Calculated properties

In3GaSe4 [Cm] was studied in PET-OMAD-S+D3(BJ) (machine-learned potential), where its formation enthalpy equals -0.44 eV per atom.
Within PBEsol, YGaO3 [R-3] (R-3-ordered, unlike-pair fraction 71%) is found to have an energy relative to the R32 ordering with 71% unlike pairs of -47.66 meV per atom.
Within HSE06@PBE, SiP2O7 [P6_3/m] (under biaxial strain of +3% in the (0001) plane) is found to have a computed band gap of 7.84 eV.
Within r2SCAN, TaNbAsP [Imm2] (-0.8% uniaxial strain along [010]) is found to have an a of 3.373 Å, a b of 3.387 Å, a c-axis lattice parameter of 11.62 Å, a crystal density of 9.499 g/cm³, an average nearest-neighbor distance of 2.556 Å and a minimum first-shell distance around Ta of 2.557 Å.
SnGeSi2O8 [P1] (-2.4% biaxial strain in the (001) plane) was studied in HSE06@PBE, where its computed band gap equals 4.99 eV.
Within PBE+D3(BJ), I [Fmmm] (at 2 GPa) is found to have a crystal density of 5.761 g/cm³, an average nearest-neighbor distance of 3.150 Å and an average distance from the I site to its 5 nearest neighbors of 3.313 Å. As measured, I (I2 molecular solid, Cmce) at ambient pressure has a density of 4.93 g/cm³ (298 K).
Hf2Ti3NbN6 [C2/m] (under biaxial strain of -2% in the (001) plane) was studied in r2SCAN, where its a equals 15.74 Å, its b equals 3.038 Å, its c-axis lattice parameter equals 5.412 Å, its crystal density equals 9.215 g/cm³, its average nearest-neighbor distance equals 2.140 Å and its minimum first-shell distance around Hf equals 2.140 Å.
PtRu3 [R-3m] was studied in SevenNet-l3i5 (machine-learned potential), where its atomic volume equals 14.4 Å3/atom.